Calculated properties

When Ga2In5P5As2 [R3m, rhombohedral] (biaxially strained by +1.5% in the (0001) plane, cell otherwise fixed) is calculated with RS-DDH, the calculated Eg^dir is 0.586 eV.

When Sc2Ti3Ir [R-3m] is calculated with SevenNet-0 (machine-learned potential) (remark: doubtful: it relaxed to a cell whose proportions differ from the given one's by over 8%), the incompressibility is 124 GPa.

When MoAs [P-6m2] (-3% uniaxial strain along [0001]) is calculated with DFT-r2SCAN, the basal-plane ρe-ph at 300 K is 15.56 μΩ-cm, the phonon-limited electrical resistivity ρc at 300 K is 11.37 μΩ-cm, the λep is 0.246 and the electron mean free path at 300 K is 9.019 nm.

When PbGa2BaO6 [R-3, rhombohedral] is calculated with DFT-HSE06, the lowest optical-branch frequency at the BZ center (negative for an imaginary mode) is 69.80 1/cm.

When GaSrN [P4/nmm, tetragonal] ([100] axis strained uniaxially by -1%) is calculated with r2SCAN+D3(BJ), the volume per atom is 18 A^3/atom.

We ran r2SCAN+D4 on Zn2CdMg2Te5 [I-4m2, tetragonal] and found that its hole eff. mass (directional harmonic avg.) is 0.355 mₑ.

When NiSc2Mg [P4/mmm, tetragonal] is calculated with DFT (LDA), the density of states within about 0.2 eV of the Fermi energy is 0.760 states/eV per atom and the Fermi-surface average of vF is 3.307 10⁵ m/s.

We ran DFT-HSE06 on SrCa2SSe2 [Immm] (-3.6% biaxial strain in the (001) plane) and found that its calculated band gap Eg is 2.7 eV.

We ran DFT-HSE06 on Cu4SiP [R-3m] and found that its lowest optical-branch frequency at the BZ center (negative for an imaginary mode) is 79.64 1/cm.

We ran DFT-PBEsol on Al2La2S [R-3m, rhombohedral] and found that its C33 is 88.80 GPa, its C44 is 59.26 GPa, its direction-averaged Drude plasma frequency is 2.717 eV, its intraband plasma frequency ωp (E ∥ ab) is 2.726 eV, its ħω_p,c is 2.701 eV and its bulk resistivity × MFP, directional mean is 32.49 10⁻¹⁶ Ω m².

When PbTlTeCl [R3m, rhombohedral] is calculated with DFT-r2SCAN, the E_f is -0.8 eV/atom.

When Ca3AsBr3 [Pm-3m, cubic] is calculated with SCAN, the calculated Eg^dir is 2.031 eV.